Calculated properties

* α-cristobalite SiO2(101) slab bearing 4.9 single silanols (≡Si-OH) per square nanometer of surface, band of the skeletal bend at N bonded to two C and Hf (mixed with the skeletal bend at Hf bonded to three N and two O; the lower in wavenumber of 2 such; 2 modes per cell) at the reacting site after the step O-H* + Hf(NEtMe)4 → O-Hf(NEtMe)3* + HNEtMe, 1.6 nm² cell: rev-vdW-DF2 (remark: not checked against measurements; the product may have lower forms; less sure, as it couples to atoms that were held) infrared band strength per cell for out-of-plane polarisation 16 km/mol
* the transition state for diffusion of B into the Cu(111) surface, 2.0 B atoms/nm², between its most stable site up to 2.15 Å deep and that 2.15 to 4.3 Å deep: rev-vdW-DF2 maximum relaxation distance of any host atom 1.64 Å, energy penalty for host lattice deformation 2.12 eV